Ta$_2$O$_5$ (space group Cmmm), Cl-on-O substitution (site 1 of 3), with 5% chlorine by r2SCAN meta-GGA (remark: doubtful: the moment doesn't fit the electron count, so bands are partly filled on this k-mesh) -> net magnetic moment of the simulation cell (spin only) 0.874 μ_B, highest spin moment of any atom 0.276 μ_B
ordered W$_{0.5}$Mo$_{0.5}$SSe (space group P$\bar{6}$m2), Nb-on-W substitution, substitution level 1/4 by PBE+D3(BJ) -> lattice parameter a 3.231 Å, unit-cell parameter c 12.35 Å, average nearest-neighbor distance at the 6-coordinate dopant site 2.554 Å, relative change in mean atomic volume 0.573 %